Calculated properties

crystal, case, functional, remark, result
amorphous SiO2 with 4.1 OH/nm², "tricarbonyl(trimethylenemethane)ruthenium adsorbed on a full inhibitor layer of methanesulfonic acid (bound by MeSO3H + OH* → CH3SO3* + H2O; 3.4 per nm²), 1.45 nm² cell", transition-state theory on ωB97M-V//r2SCAN+rVV10, not checked against measurements; one patch of a glass that a learned potential made; the slab has a lower form; with estimated vibrations, molecular desorption activation energy from the local Arrhenius slope at 250 °C 0.61 eV; log10 of the rate coefficient for molecular desorption in s⁻¹ at 150 °C 10.3; log10 of the rate coefficient for molecular desorption in s⁻¹ at 250 °C 11.7; log10 of the rate coefficient for molecular desorption in s⁻¹ at 350 °C 12.6
bare (110) face of tungsten, "Mo(CO)6 adsorbed on a full inhibitor layer of 3-hexyne (bound by hexyne → C6H9* + ½ H2; 3.4 per nm²), 1.48 nm² cell", transition-state theory on optB88-vdW//r2SCAN+rVV10, not checked against measurements; with estimated vibrations, molecular desorption activation energy from the local Arrhenius slope at 250 °C 0.43 eV; log10 of the rate coefficient for molecular desorption in s⁻¹ at 150 °C 11.3; log10 of the rate coefficient for molecular desorption in s⁻¹ at 250 °C 12.3; log10 of the rate coefficient for molecular desorption in s⁻¹ at 350 °C 12.9
amorphous HfO2 with 6.7 OH/nm², "H2O adsorbed on a full inhibitor layer of (diethylamino)trimethylsilane (bound by SiMe3(NEt2) + H* → SiC3H9* + C4H11N; 2.5 per nm²), 1.19 nm² cell", transition-state theory on rev-vdW-DF2//r2SCAN+rVV10, r2SCAN+rVV10 missed its lab check on layers' densities and losses; one patch of a glass that a learned potential made, molecular desorption activation energy from the local Arrhenius slope at 250 °C 0.68 eV; log10 of the rate coefficient for molecular desorption in s⁻¹ at 150 °C 7.8; log10 of the rate coefficient for molecular desorption in s⁻¹ at 250 °C 9.4; log10 of the rate coefficient for molecular desorption in s⁻¹ at 350 °C 10.4; log10 of the rate coefficient for molecular desorption in s⁻¹ at 450 °C 11.1
a-Si3N4 with an areal density of 4.3 per nm² for NH2 and 4.3 per nm² for NH, "MoCl5 adsorbed on a full inhibitor layer of pivalic acid (bound by tBuCOOH + NH2* → C5H9O2* + NH3; 3.4 per nm²), less one molecule per cell,, 1.16 nm² cell", transition-state theory on optB88-vdW//r2SCAN+rVV10, not checked against measurements; one patch of a glass that a learned potential made; the slab has a lower form; with estimated vibrations, molecular desorption activation energy from the local Arrhenius slope at 400 °C 1.25 eV; log10 of the rate coefficient for molecular desorption in s⁻¹ at 250 °C 7.0; log10 of the rate coefficient for molecular desorption in s⁻¹ at 400 °C 9.7; log10 of the rate coefficient for molecular desorption in s⁻¹ at 550 °C 11.4
bare Ru(0001), "tricarbonyl(trimethylenemethane)ruthenium adsorbed on a full inhibitor layer of HCOOH (bound by HCOOH → CHO2* + ½ H2; 7.6 per nm²), less one molecule per cell,, 1.57 nm² cell", transition-state theory on rev-vdW-DF2//r2SCAN+rVV10, "not checked against measurements; the inhibitors move aside, over an unknown barrier; with estimated vibrations", molecular desorption activation energy from the local Arrhenius slope at 250 °C 0.56 eV; log10 of the rate coefficient for molecular desorption in s⁻¹ at 150 °C 11.4; log10 of the rate coefficient for molecular desorption in s⁻¹ at 250 °C 12.8
amorphous Al2O3 with 7.2 OH/nm², "MoCl5 adsorbed on a full inhibitor layer of iodoethane (bound by EtI + H* → C2H5* + HI; 4.5 per nm²), less one molecule per cell,, 1.11 nm² cell", transition-state theory on r2SCAN+rVV10, not checked against measurements; a better pose may have been missed; one patch of a glass that a learned potential made; the slab has a lower form; with estimated vibrations, molecular desorption activation energy from the local Arrhenius slope at 400 °C 0.58 eV; log10(A_des / s⁻¹) for molecular desorption at 400 °C 16.5; log10 of the rate coefficient for molecular desorption in s⁻¹ at 250 °C 11.0; log10 of the rate coefficient for molecular desorption in s⁻¹ at 400 °C 12.2; log10 of the rate coefficient for molecular desorption in s⁻¹ at 550 °C 13.0
bare (110) face of molybdenum, "Mo(CO)6 adsorbed on a full inhibitor layer of butyl(dimethylamino)dimethylsilane (bound by SiMe2(nBu)(NMe2) → SiC8H20N* + ½ H2; 2.0 per nm²), 1.54 nm² cell", transition-state theory on r2SCAN+rVV10, not checked against measurements; with estimated vibrations, molecular desorption activation energy from the local Arrhenius slope at 250 °C 0.42 eV; log10(A_des / s⁻¹) for molecular desorption at 250 °C 16.4; log10 of the rate coefficient for molecular desorption in s⁻¹ at 150 °C 11.4; log10 of the rate coefficient for molecular desorption in s⁻¹ at 250 °C 12.4; log10 of the rate coefficient for molecular desorption in s⁻¹ at 350 °C 13.0